cadmium mercury zinc selenide (CdHg2Zn2Se5) (#44) by HSE => calculated energy band gap 0.82 eV
MoSn4S10 (C2/m), sheet, 2 layers by HSE (remark: doubtful) => calculated energy band gap 0.37 eV